crystal & symmetry & method & result \\
\hline
orthorhombic Al1 F6 K1 Zn1 & Pnma, no. 62 & r²SCAN & electron density of states mass 0.58 m_e; effective density of conduction states at 300 K 1.1e+19 per cm³; distance to the next conduction band 1.17 eV; hole mass 5.2 m_e; hole density of states mass 12 m_e; effective density of valence states at 300 K 1e+21 per cm³ \\
half-Heusler HoAuSn & - & r²SCAN & electron density of states mass 1.4 m_e; effective density of conduction states at 300 K 4.1e+19 per cm³; distance to the next conduction band 2.15 eV; hole mass 0.34 m_e; hole density of states mass 1.2 m_e; effective density of valence states at 300 K 3.4e+19 per cm³ \\
triclinic C9H13F6N2O2PRu & P1, no. 1 & r2SCAN+rVV10 & electron density of states mass 14 m_e; effective density of conduction states at 300 K 1.4e+21 per cm³; distance to the next conduction band 0.17 eV; hole mass 32 m_e; hole density of states mass 15 m_e; effective density of valence states at 300 K 1.5e+21 per cm³ \\
PaUTi2O8 & P1 & r2SCAN+U & electron density of states mass 13 m_e; effective density of conduction states at 300 K 1.2e+21 per cm³; distance to the next conduction band of its spin 0.01 eV; hole mass 25 m_e; hole density of states mass 18 m_e; effective density of valence states at 300 K 1.9e+21 per cm³ \\
monoclinic Mg1 O8 Pb1 S2 & C2/m, no. 12 & r²SCAN & electron density of states mass 2.3 m_e; effective density of conduction states at 300 K 8.8e+19 per cm³; distance to the next conduction band 0.68 eV; hole mass 3.0 m_e; hole density of states mass 7.2 m_e; effective density of valence states at 300 K 4.8e+20 per cm³ \\
rhombohedral Br1 N1 Pa1 & R-3m, no. 166 & r2SCAN+rVV10 & electron density of states mass 18 m_e; effective density of conduction states at 300 K 1.9e+21 per cm³; distance to the next conduction band 0.00 eV; hole mass 4.4 m_e; hole density of states mass 20 m_e; effective density of valence states at 300 K 2.2e+21 per cm³ \\
triclinic Cu3 Mg1 O14 V4 & P1, no. 1 & r²SCAN & electron density of states mass 3.6 m_e; effective density of conduction states at 300 K 1.7e+20 per cm³; distance to the next conduction band of its spin 0.07 eV; distance to the conduction bottom of the other spin 0.08 eV; hole mass 19 m_e; hole density of states mass 9.9 m_e \\
Na2TlBiSe4 & P2/m & r2SCAN+rVV10 & electron density of states mass 0.41 m_e; effective density of conduction states at 300 K 6.5e+18 per cm³; distance to the next conduction band 2.02 eV; hole mass 0.85 m_e; hole density of states mass 2.4 m_e; effective density of valence states at 300 K 9.1e+19 per cm³ \\
trigonal C2H5N5 & P31, no. 144 & r2SCAN+rVV10 & electron density of states mass 14 m_e; effective density of conduction states at 300 K 1.3e+21 per cm³; distance to the next conduction band 0.01 eV; hole mass 9.5 m_e; hole density of states mass 14 m_e; effective density of valence states at 300 K 1.3e+21 per cm³ \\
orthorhombic Ag1 Ba1 S3 Sm1 & Cmcm, no. 63 & r2SCAN+rVV10 & electron density of states mass 0.75 m_e; effective density of conduction states at 300 K 1.6e+19 per cm³; distance to the next conduction band 0.35 eV; hole mass 0.86 m_e; hole density of states mass 0.92 m_e; effective density of valence states at 300 K 2.2e+19 per cm³ \\
cubic Ag1 Cs2 I6 Sc1 & Fm-3m, no. 225 & r2SCAN+rVV10 & electron density of states mass 2.9 m_e; effective density of conduction states at 300 K 1.2e+20 per cm³; distance to the next conduction band 0.00 eV; hole mass 0.72 m_e; hole density of states mass 5.8 m_e; effective density of valence states at 300 K 3.5e+20 per cm³ \\
rhombohedral Cs1 O3 Sb1 & R-3, no. 148 & r2SCAN+rVV10 & electron density of states mass 0.45 m_e; effective density of conduction states at 300 K 7.7e+18 per cm³; distance to the next conduction band 2.69 eV; hole mass 7.1 m_e; hole density of states mass 18 m_e; effective density of valence states at 300 K 2e+21 per cm³ \\
C10H16Br2N2Ni & P-1 & r2SCAN+rVV10 & electron density of states mass 18 m_e; effective density of conduction states at 300 K 1.9e+21 per cm³; distance to the next conduction band of its spin 0.22 eV; hole mass 7.7 m_e; hole density of states mass 7.2 m_e; effective density of valence states at 300 K 4.9e+20 per cm³ \\
orthorhombic K2 Ni1 S4 V1 & Fddd, no. 70 & r²SCAN & electron density of states mass 13 m_e; effective density of conduction states at 300 K 1.1e+21 per cm³; distance to the next conduction band of its spin 0.00 eV; distance to the conduction bottom of the other spin 0.66 eV; hole mass 4.0 m_e; hole density of states mass 4.0 m_e \\
Al2(PO4)(OH)3 & C2/m & r²SCAN & electron density of states mass 0.49 m_e; effective density of conduction states at 300 K 8.6e+18 per cm³; distance to the next conduction band 2.97 eV; hole mass 3.9 m_e; hole density of states mass 7.5 m_e; effective density of valence states at 300 K 5.1e+20 per cm³ \\
orthorhombic Er2 O6 U1 & Immm, no. 71 & r²SCAN & electron density of states mass 9.7 m_e; effective density of conduction states at 300 K 7.6e+20 per cm³; distance to the next conduction band 0.38 eV; hole mass 1.4 m_e; hole density of states mass 2.3 m_e; effective density of valence states at 300 K 8.8e+19 per cm³ \\
K5BrCl4 & C2/m & r2SCAN+rVV10 & electron density of states mass 0.43 m_e; effective density of conduction states at 300 K 7.1e+18 per cm³; distance to the next conduction band 1.66 eV; hole mass 3.4 m_e; hole density of states mass 5.6 m_e; effective density of valence states at 300 K 3.3e+20 per cm³ \\
triclinic Sc(NO3)2(OH)·3H2O & P-1, no. 2 & r2SCAN+rVV10 & electron density of states mass 4.5 m_e; effective density of conduction states at 300 K 2.4e+20 per cm³; distance to the next conduction band 0.12 eV; hole mass 27 m_e; hole density of states mass 18 m_e; effective density of valence states at 300 K 1.9e+21 per cm³ \\
tetragonal Cs3 F7 Tc1 & P4/mbm, no. 127 & r²SCAN & electron density of states mass 18 m_e; effective density of conduction states at 300 K 2e+21 per cm³; distance to the next conduction band of its spin 0.00 eV; distance to the conduction bottom of the other spin 1.47 eV; hole density of states mass 24 m_e; effective density of valence states at 300 K 3e+21 per cm³ \\
monoclinic Ba1 Be1 Np1 S4 & P21/m, no. 11 & r²SCAN & electron density of states mass 12 m_e; effective density of conduction states at 300 K 1.1e+21 per cm³; distance to the next conduction band of its spin 0.00 eV; distance to the conduction bottom of the other spin 0.89 eV; hole mass 0.73 m_e; hole density of states mass 0.70 m_e \\
triclinic C4H6N4O7 & P-1, no. 2 & r2SCAN+rVV10 & electron density of states mass 16 m_e; effective density of conduction states at 300 K 1.6e+21 per cm³; distance to the next conduction band 0.00 eV; hole density of states mass 19 m_e; effective density of valence states at 300 K 2.1e+21 per cm³; distance to the next valence band 0.21 eV \\
monoclinic O6 P1 Pb1 V1 & P21/c, no. 14 & r²SCAN & electron density of states mass 22 m_e; effective density of conduction states at 300 K 2.5e+21 per cm³; distance to the next conduction band 0.00 eV; hole mass 2.5 m_e; hole density of states mass 3.7 m_e; effective density of valence states at 300 K 1.8e+20 per cm³ \\
monoclinic Li3 Np2 Sc1 Se6 & C2/m, no. 12 & r²SCAN & electron density of states mass 0.46 m_e; effective density of conduction states at 300 K 7.9e+18 per cm³; distance to the next conduction band of its spin 0.41 eV; distance to the conduction bottom of the other spin 0.34 eV; hole mass 1.1 m_e; hole density of states mass 0.74 m_e \\
cubic Ac1 F6 Fr2 Na1 & Fm-3m, no. 225 & r²SCAN & electron density of states mass 0.40 m_e; effective density of conduction states at 300 K 6.3e+18 per cm³; distance to the next conduction band 1.66 eV; hole mass 13 m_e; hole density of states mass 34 m_e; effective density of valence states at 300 K 5e+21 per cm³ \\
cubic K2 O6 Pu1 Sc1 & Fm-3m, no. 225 & r²SCAN & electron density of states mass 17 m_e; effective density of conduction states at 300 K 1.8e+21 per cm³; distance to the next conduction band of its spin 0.00 eV; hole mass 6.5 m_e; hole density of states mass 27 m_e; effective density of valence states at 300 K 3.5e+21 per cm³ \\
monoclinic Rb2 Sc1 Se4 Y1 & P2/m, no. 10 & r2SCAN+rVV10 & electron density of states mass 1.2 m_e; effective density of conduction states at 300 K 3.5e+19 per cm³; distance to the next conduction band 0.05 eV; hole mass 0.68 m_e; hole density of states mass 1.2 m_e; effective density of valence states at 300 K 3.5e+19 per cm³ \\
triclinic Pr2(C2O4)3·6H2O & P-1, no. 2 & r2SCAN+rVV10 & electron density of states mass 13 m_e; effective density of conduction states at 300 K 1.1e+21 per cm³; distance to the next conduction band 0.14 eV; hole mass 4.4 m_e; hole density of states mass 8.5 m_e; effective density of valence states at 300 K 6.2e+20 per cm³ \\
monoclinic Li3 Nd1 Se6 Tb2 & C2/m, no. 12 & r²SCAN & electron density of states mass 1.1 m_e; effective density of conduction states at 300 K 3e+19 per cm³; distance to the next conduction band 0.53 eV; hole mass 0.76 m_e; hole density of states mass 1.8 m_e; effective density of valence states at 300 K 6.2e+19 per cm³ \\
triclinic chlorobenzoic acid & P-1, no. 2 & r2SCAN+rVV10 & electron density of states mass 4.1 m_e; effective density of conduction states at 300 K 2.1e+20 per cm³; distance to the next conduction band 0.08 eV; hole mass 5.4 m_e; hole density of states mass 5.9 m_e; effective density of valence states at 300 K 3.6e+20 per cm³ \\
SrSe2O5 & P-1 & r²SCAN & electron density of states mass 5.4 m_e; effective density of conduction states at 300 K 3.2e+20 per cm³; distance to the next conduction band 0.02 eV; hole mass 7.0 m_e; hole density of states mass 6.0 m_e; effective density of valence states at 300 K 3.7e+20 per cm³ \\
monoclinic O3 Re1 Sr1 & C2/m, no. 12 & r²SCAN & electron density of states mass 2.0 m_e; effective density of conduction states at 300 K 7e+19 per cm³; distance to the next conduction band 1.03 eV; hole mass 2.7 m_e; hole density of states mass 4.2 m_e; effective density of valence states at 300 K 2.1e+20 per cm³ \\
rhombohedral F12 K2 Ru1 Zn3 & R-3m, no. 166 & r²SCAN & electron density of states mass 19 m_e; effective density of conduction states at 300 K 2e+21 per cm³; distance to the next conduction band of its spin 0.00 eV; distance to the conduction bottom of the other spin 1.86 eV; hole mass 47 m_e; hole density of states mass 18 m_e \\